Computed values

1. Cd2Al3ZnCa3 (space group P-62m): DFT (r2SCAN) intrinsic resistivity at 300 K 20.5 micro-ohm cm
2. WVHf (space group P3m1), in the unit cell of TiVW: DFT (r2SCAN) intrinsic resistivity at 300 K 25.6 micro-ohm cm